First-principles data

| Formula | Symmetry | Case | Theory | Remark | Result |
|---|---|---|---|---|---|
| perovskite SrOsO₃ | Pnma, no. 62 | - | r²SCAN | - | shear modulus 73 GPa; Young's modulus 196 GPa |
| YVNi₂Sn₂ | R3m, no. 160 | - | r2SCAN's bands fitted to HSE06's (with spin-orbit coupling) | - | band gap of the bands used, in HSE06 with spin-orbit coupling 0.56 eV |
| LaSiBO5 | P31 | (11-20) surface | r²SCAN | - | surface energy 0.88 J/m² |
| NdPd₂O₄ | I4₁/a, no. 88 | - | r²SCAN | - | formation energy -1.75 eV per atom |
| FeSbO4 | I41md | - | r2SCAN+U | - | shear modulus 103 GPa; Young's modulus 265 GPa |
| Al₂GeS | I4̄2d, no. 122 | (110)-oriented surface | r²SCAN | - | ionization potential 5.22 eV |
| Pd₅Se₄ | P2₁/c, no. 14 | - | r2SCAN, from the optical spectrum | - | plasma energy of the free electrons 2.77 eV |
| CsZnAuSe2 | Cmme | (010) surface | r²SCAN | - | ionization potential 2.66 eV |
| MgInGaO₄ | P4₁22, no. 91 | (211)-oriented surface | r²SCAN | may be polar | surface energy 1.60 J/m² |
| LaTeI | Pmmn | - | r²SCAN | - | calculated band gap 2.31 eV |
| defect chalcopyrite cadmium gallium telluride | - | - | PBEsol, with the gap widened to HSE06's | - | electronic permittivity with the gap widened to HSE06's 8.6; static permittivity with the gap widened to HSE06's 11.6 |
| B20 rhenium monosilicide | - | - | the Boltzmann equation for a metal (on r2SCAN's electron-phonon coupling, with PBEsol's spin-orbit correction) | - | mean free path of electrons at 300 K in r2SCAN, with any correction for spin-orbit coupling 1.6 nm; phonon-limited resistivity at 300 K in r2SCAN, with any correction for spin-orbit coupling 97.33 μΩ cm; resistivity at 300 K of a square wire 8 nm wide in r2SCAN, with any correction for spin-orbit coupling 113.3 μΩ cm; Drude lifetime of the electrons at 300 K 4.58 fs; ratio of the highest to the lowest resistivity by direction in r2SCAN, with any correction for spin-orbit coupling 1.00; phonon-limited resistivity at 300 K along the best direction in r2SCAN, with any correction for spin-orbit coupling 97.33 μΩ cm |
| Sr3Ag | Cmcm | - | r²SCAN | - | volume 43.2 Å³ per atom |
| PbSnTeSe | R3m | - | HSE06 | - | calculated least direct gap 0.46 eV |
| Y₃InSe₆ | Cmc2₁, no. 36 | - | HSE06 | - | calculated least direct gap 2.49 eV; calculated band gap with spin-orbit coupling 2.28 eV |
| Y₆MgNi₂ | Immm, no. 71 | - | r²SCAN | - | density 4.81 g/cm³; energy above competing phases 15 meV/atom; cohesive energy 4.16 eV/atom; states at Fermi level 1.07 per eV per atom |